Computed values

Compound	Space group	Functional	Result
ILaO4Y2	#123	PBEsol	isotropic shear modulus μ (Hill approximation) 21.31 GPa; VRH Young's modulus 57.54 GPa; C11 175.4 GPa; C12 59.02 GPa; C13 22.32 GPa
magnesium silver zinc selenide MgAgZn2Se4	#40	PET-OMat-S (machine-learned potential)	isotropic shear modulus μ (Hill approximation) 12.68 GPa; VRH Young's modulus 35.06 GPa; VRH Poisson's ratio 0.383; polycrystalline longitudinal sound velocity 3.746 km/s; transverse sound velocity vt of the polycrystalline aggregate 1.633 km/s; Debye temperature (elastic) 187.1 K
In2B2PAs3	Cm	PET-OMAD-S (machine-learned potential)	isotropic shear modulus μ (Hill approximation) 39.98 GPa; VRH Young's modulus 103.1 GPa; VRH Poisson's ratio 0.290; Vickers hardness predicted by an empirical model 6.037 GPa; polycrystalline longitudinal sound velocity 4.990 km/s; transverse sound velocity vt of the polycrystalline aggregate 2.714 km/s
zinc iron sulfide Zn3FeS4	#121	MACE-MPA-0 (machine-learned potential)	isotropic shear modulus μ (Hill approximation) 25.14 GPa; VRH Young's modulus 67.28 GPa; C11 88.04 GPa; C12 60.78 GPa; C13 60.28 GPa; C33 85.44 GPa
Y4CuAuZn2 intermetallic	#25	MACE-MPA-0 (machine-learned potential)	isotropic shear modulus μ (Hill approximation) 33.17 GPa; VRH Young's modulus 85.17 GPa; VRH Poisson's ratio 0.284; polycrystalline longitudinal sound velocity 4.012 km/s; transverse sound velocity vt of the polycrystalline aggregate 2.204 km/s; Debye temperature (elastic) 258.3 K
Rh6PdCu intermetallic	#5	PET-OMAD-S (machine-learned potential)	isotropic shear modulus μ (Hill approximation) 127.5 GPa; VRH Young's modulus 327.7 GPa; highest Γ-point phonon frequency of the simulation cell 245.4 cm^-1; relative energy vs. the C2/m ordering with 50% heteroatomic pairs 0.060 meV atom⁻¹; VRH Poisson's ratio 0.285; polycrystalline longitudinal sound velocity 5.888 km/s
Hf3RhNi2Al3 intermetallic	#189	MACE-MPA-0 (machine-learned potential)	isotropic shear modulus μ (Hill approximation) 40.46 GPa; VRH Young's modulus 111.5 GPa; C11 231.6 GPa; C12 98.64 GPa; C13 149.9 GPa; C33 149.1 GPa
hafnium tantalum niobium carbide HfTa2NbC3	#160	SevenNet-l3i5 (machine-learned potential)	isotropic shear modulus μ (Hill approximation) 106.2 GPa; VRH Young's modulus 277.5 GPa; C11 397.6 GPa; C12 165.5 GPa; C13 159.1 GPa; C33 385.2 GPa
Cu4Ga4HfPd4Ti2Zr	#121	PET-OMat-S (machine-learned potential)	isotropic shear modulus μ (Hill approximation) 21.27 GPa; VRH Young's modulus 60.74 GPa; C11 149.8 GPa; C12 134.3 GPa; C13 137.7 GPa; C33 147.0 GPa
SrCuMnGe2	I-4m2	MACE-MPA-0 (machine-learned potential)	isotropic shear modulus μ (Hill approximation) 37.17 GPa; VRH Young's modulus 92.55 GPa; C11 114.0 GPa; C12 17.88 GPa; C13 46.64 GPa; C33 94.52 GPa
Ta7Pd6	R-3m	MACE-MPA-0 (machine-learned potential)	isotropic shear modulus μ (Hill approximation) 77.60 GPa; VRH Young's modulus 209.3 GPa; C11 375.5 GPa; C12 186.2 GPa; C13 153.4 GPa; C33 345.9 GPa
AlCu2Ga2NiTi3	#38	SevenNet-0 (machine-learned potential)	isotropic shear modulus μ (Hill approximation) 25.45 GPa; VRH Young's modulus 71.24 GPa; VRH Poisson's ratio 0.400; polycrystalline longitudinal sound velocity 4.891 km/s; transverse sound velocity vt of the polycrystalline aggregate 1.998 km/s; Debye temperature (elastic) 277.1 K
CuRuTi2	P4/mmm	PET-OMat-S (machine-learned potential)	isotropic shear modulus μ (Hill approximation) 69.94 GPa; VRH Young's modulus 182.6 GPa; C11 265.2 GPa; C12 108.5 GPa; C13 116.1 GPa; C33 202.3 GPa
zirconium titanium tin germanide Zr3Ti3Sn2Ge	#189	PET-OMat-S (machine-learned potential)	isotropic shear modulus μ (Hill approximation) 59.84 GPa; VRH Young's modulus 152.3 GPa; C11 185.2 GPa; C12 74.14 GPa; C13 83.72 GPa; C33 154.2 GPa
Cd3MgS3Se	#38	MACE-MPA-0+D3(BJ) (machine-learned potential)	isotropic shear modulus μ (Hill approximation) 12.65 GPa; VRH Young's modulus 35.17 GPa; VRH Poisson's ratio 0.390; polycrystalline longitudinal sound velocity 4.007 km/s; transverse sound velocity vt of the polycrystalline aggregate 1.699 km/s; Debye temperature (elastic) 194.5 K
hafnium iridium silicide HfIrSi	#189	MACE-MPA-0 (machine-learned potential)	isotropic shear modulus μ (Hill approximation) 104.0 GPa; VRH Young's modulus 271.0 GPa; C11 365.7 GPa; C12 153.1 GPa; C13 175.8 GPa; C33 326.7 GPa